Calculated properties

r2SCAN meta-GGA predicts that PbVSbO6 (P312) has an electron density-of-states effective mass of 2.9 m₀, a N$_c$ at 300 K of 1.2e+20 cm⁻³, an energy separation between the two lowest conduction bands of 0.51 eV, a m$_h$* of 0.70 m₀, a valence band DOS mass of 0.70 m₀ and an effective valence band density of states (300 K) of 1.5e+19 cm⁻³.

r²SCAN+rVV10 gives C6H11N2O4P (P-1) an electron density-of-states effective mass of 7.0 m₀, a N$_c$ at 300 K of 4.6e+20 cm⁻³, an energy separation between the two lowest conduction bands of 0.05 eV, a m$_h$* of 12 m₀, a valence band DOS mass of 10 m₀ and an effective valence band density of states (300 K) of 8e+20 cm⁻³.

r²SCAN+U gives AgCrF$_6$Mg (P$\bar{3}$1c, #163) an electron density-of-states effective mass of 11 m₀, a N$_c$ at 300 K of 9.3e+20 cm⁻³, an energy separation to the next conduction band of the same spin of 0.00 eV, an energy offset to the CBM of the other spin channel of 0.40 eV, a m$_h$* of 10 m₀ and a valence band DOS mass of 13 m₀.

r²SCAN+rVV10 gives CsScSe$_2$ (R$\bar{3}$m, #166) an electron density-of-states effective mass of 1.4 m₀, a N$_c$ at 300 K of 4.2e+19 cm⁻³, an energy separation between the two lowest conduction bands of 1.45 eV, a m$_h$* of 0.62 m₀, a valence band DOS mass of 1.4 m₀ and an effective valence band density of states (300 K) of 4.1e+19 cm⁻³.

r2SCAN meta-GGA gives BiLi$_3$O$_4$ (P4$_2$/mnm, #136) an electron density-of-states effective mass of 0.57 m₀, a N$_c$ at 300 K of 1.1e+19 cm⁻³, an energy separation between the two lowest conduction bands of 0.48 eV, a m$_h$* of 3.8 m₀, a valence band DOS mass of 11 m₀ and an effective valence band density of states (300 K) of 9.4e+20 cm⁻³.

r2SCAN meta-GGA gives LiO$_6$PPu (P$\bar{1}$, #2) an electron density-of-states effective mass of 9.6 m₀, a N$_c$ at 300 K of 7.5e+20 cm⁻³, an energy separation to the next conduction band of the same spin of 0.04 eV, an energy offset to the CBM of the other spin channel of 0.32 eV, a m$_h$* of 8.9 m₀ and a valence band DOS mass of 11 m₀.

r²SCAN+U predicts that Mg$_{14}$O$_{16}$VZn (P4/mmm, #123) has an electron density-of-states effective mass of 0.38 m₀, a N$_c$ at 300 K of 5.9e+18 cm⁻³, an energy separation to the next conduction band of the same spin of 1.71 eV, a valence band DOS mass of 28 m₀, an effective valence band density of states (300 K) of 3.7e+21 cm⁻³ and an E(VB) − E(VB−1) in the spin channel of the valence-band maximum of 0.00 eV.

r²SCAN+rVV10 predicts that Al$_2$Na$_2$S$_3$Te (C2, #5) has an electron density-of-states effective mass of 0.34 m₀, a N$_c$ at 300 K of 4.9e+18 cm⁻³, an energy separation between the two lowest conduction bands of 0.30 eV, a m$_h$* of 2.2 m₀, a valence band DOS mass of 4.6 m₀ and an effective valence band density of states (300 K) of 2.5e+20 cm⁻³.

r²SCAN+rVV10 gives Al(OH)$_2$At·2H$_2$O (C2/c, #15) an electron density-of-states effective mass of 0.34 m₀, a N$_c$ at 300 K of 5e+18 cm⁻³, an energy separation between the two lowest conduction bands of 1.96 eV, a m$_h$* of 6.2 m₀, a valence band DOS mass of 11 m₀ and an effective valence band density of states (300 K) of 9.7e+20 cm⁻³.

r²SCAN+rVV10 predicts that C$_{16}$H$_{19}$ClO$_2$S (P$\bar{1}$, #2) has an electron density-of-states effective mass of 3.6 m₀, a N$_c$ at 300 K of 1.7e+20 cm⁻³, an energy separation between the two lowest conduction bands of 0.11 eV, a m$_h$* of 11 m₀, a valence band DOS mass of 10 m₀ and an effective valence band density of states (300 K) of 8e+20 cm⁻³.

r²SCAN+rVV10 gives MgRu2O8 (P1) an electron density-of-states effective mass of 5.7 m₀, a N$_c$ at 300 K of 3.4e+20 cm⁻³, an energy separation to the next conduction band of the same spin of 0.03 eV, an energy offset to the CBM of the other spin channel of 0.22 eV, a m$_h$* of 17 m₀ and a valence band DOS mass of 11 m₀.

r2SCAN meta-GGA predicts that AgLiNpO$_5$ (C2/c, #15) has an electron density-of-states effective mass of 4.6 m₀, a N$_c$ at 300 K of 2.5e+20 cm⁻³, an energy separation to the next conduction band of the same spin of 0.08 eV, a m$_h$* of 2.0 m₀, a valence band DOS mass of 2.7 m₀ and an effective valence band density of states (300 K) of 1.1e+20 cm⁻³.

r2SCAN meta-GGA gives Na$_2$Nb$_4$O$_{19}$Se$_4$ (P$\bar{1}$, #2) an electron density-of-states effective mass of 3.1 m₀, a N$_c$ at 300 K of 1.3e+20 cm⁻³, an energy separation between the two lowest conduction bands of 0.14 eV, a m$_h$* of 3.4 m₀, a valence band DOS mass of 4.1 m₀ and an effective valence band density of states (300 K) of 2.1e+20 cm⁻³.

r2SCAN meta-GGA predicts that Ba$_2$F$_2$Fe$_2$OSe$_2$ (I4/mmm, #139) has an electron density-of-states effective mass of 15 m₀, a N$_c$ at 300 K of 1.4e+21 cm⁻³, an energy separation to the next conduction band of the same spin of 0.52 eV, a m$_h$* of 6.6 m₀, a valence band DOS mass of 7.5 m₀ and an effective valence band density of states (300 K) of 5.1e+20 cm⁻³.

r²SCAN+U gives Ca2ScWO6 (P21/c) an electron density-of-states effective mass of 1.6 m₀, a N$_c$ at 300 K of 5e+19 cm⁻³, an energy separation to the next conduction band of the same spin of 0.00 eV, an energy offset to the CBM of the other spin channel of 0.35 eV, a m$_h$* of 3.0 m₀ and a valence band DOS mass of 2.1 m₀.

r²SCAN+rVV10 predicts that C$_7$H$_8$ClNO$_6$ (P$\bar{1}$, #2) has an electron density-of-states effective mass of 3.6 m₀, a N$_c$ at 300 K of 1.7e+20 cm⁻³, an energy separation between the two lowest conduction bands of 0.01 eV, a m$_h$* of 7.0 m₀, a valence band DOS mass of 6.6 m₀ and an effective valence band density of states (300 K) of 4.3e+20 cm⁻³.

r²SCAN+rVV10 gives CeK$_3$Np$_2$Te$_6$ (C2/m, #12) an electron density-of-states effective mass of 16 m₀, a N$_c$ at 300 K of 1.6e+21 cm⁻³, an energy separation to the next conduction band of the same spin of 0.00 eV, an energy offset to the CBM of the other spin channel of 0.33 eV, a m$_h$* of 9.1 m₀ and a valence band DOS mass of 4.4 m₀.

r²SCAN+U predicts that F$_6$MnRb$_2$Sb (I4/mmm, #139) has an electron density-of-states effective mass of 9.8 m₀, a N$_c$ at 300 K of 7.6e+20 cm⁻³, an energy separation to the next conduction band of the same spin of 1.20 eV, a m$_h$* of 7.9 m₀, a valence band DOS mass of 12 m₀ and an effective valence band density of states (300 K) of 1.1e+21 cm⁻³.

r2SCAN meta-GGA predicts that brookite (O$_2$Ti) has an electron density-of-states effective mass of 2.3 m₀, a N$_c$ at 300 K of 8.9e+19 cm⁻³, an energy separation between the two lowest conduction bands of 0.17 eV, a m$_h$* of 1.7 m₀, a valence band DOS mass of 1.7 m₀ and an effective valence band density of states (300 K) of 5.4e+19 cm⁻³. As measured, O2Ti (anatase, I41/amd) has a hole mass of 0.8 m_e (298 K).

r²SCAN+U predicts that Cl$_5$Cs$_2$OU (I4mm, #107) has an electron density-of-states effective mass of 14 m₀, a N$_c$ at 300 K of 1.4e+21 cm⁻³, an energy separation to the next conduction band of the same spin of 0.00 eV, an energy offset to the CBM of the other spin channel of 0.52 eV, a valence band DOS mass of 25 m₀ and an effective valence band density of states (300 K) of 3.1e+21 cm⁻³.

r2SCAN meta-GGA gives NNb$_2$O$_5$Y (P1, #1) an electron density-of-states effective mass of 9.8 m₀, a N$_c$ at 300 K of 7.7e+20 cm⁻³, an energy separation between the two lowest conduction bands of 0.01 eV, a m$_h$* of 6.6 m₀, a valence band DOS mass of 4.9 m₀ and an effective valence band density of states (300 K) of 2.8e+20 cm⁻³.

r²SCAN+U+rVV10 gives Cl$_6$InTiV (C2/c, #15) an electron density-of-states effective mass of 10 m₀, a N$_c$ at 300 K of 8e+20 cm⁻³, an energy separation to the next conduction band of the same spin of 0.00 eV, a m$_h$* of 10 m₀, a valence band DOS mass of 7.6 m₀ and an effective valence band density of states (300 K) of 5.3e+20 cm⁻³.

r2SCAN meta-GGA predicts that F$_6$IrK$_2$Li (Fm$\bar{3}$m, #225) has an electron density-of-states effective mass of 5.8 m₀, a N$_c$ at 300 K of 3.5e+20 cm⁻³, an energy separation between the two lowest conduction bands of 0.33 eV, a m$_h$* of 6.6 m₀, a valence band DOS mass of 24 m₀ and an effective valence band density of states (300 K) of 2.9e+21 cm⁻³.

r²SCAN+rVV10 gives As$_2$GaK$_2$Rb (Ibam, #72) an electron density-of-states effective mass of 0.15 m₀, a N$_c$ at 300 K of 1.5e+18 cm⁻³, an energy separation between the two lowest conduction bands of 1.20 eV, a m$_h$* of 1.4 m₀, a valence band DOS mass of 2.2 m₀ and an effective valence band density of states (300 K) of 8.4e+19 cm⁻³.